With LAK with a full core hole on r2SCAN geometries, we obtain for an O atom (neighbours In at 2.07 Å (which has 5 O), In at 2.12 Å (6 O), In at 2.23 Å (5 O), In at 2.28 Å (5 O); 2.43 Å from the defect) at an O vacancy (charge +2; the missing O was bonded to 3 In; nearest metals In at 2.1 Å, In at 2.4 Å, In at 2.5 Å, Ga at 3.1 Å and Zn at 3.5 Å) in amorphous In-Ga-Zn oxide (In:Ga:Zn = 5:1:3) (remark: such values missed their lab check; a learned potential made the glass) a shift of the onset of the O K-edge absorption (relative to the same atom without the defect) of -0.15 eV and a shift of the centroid of the O K-edge absorption (relative to the same atom without the defect) of 0.59 eV.
Calculations on the reaction O-H* + SiHCl3 → O-SiHCl2* + HCl (first ligand exchange) on amorphous InGaZnO4 surface with 6.9 OH groups per square nanometer (A_cell = 1.16 nm²) with HSE06-D3(BJ)//r2SCAN+rVV10 (remark: one patch of a glass that a learned potential made) yield a calculated gap of the thin slab with its surface states (before the step) of 3.01 eV, a highest occupied level of the slab (before the step, relative to vacuum) of -6.69 eV, a lowest unoccupied level of the slab (before the step, relative to vacuum) of -3.68 eV, a calculated gap of the thin slab with its surface states (at the transition state) of 2.92 eV, a calculated gap of the thin slab with its surface states (after the step, with any gaseous product gone) of 2.96 eV and a highest occupied level of the slab (after the step, with any gaseous product gone, relative to vacuum) of -6.79 eV.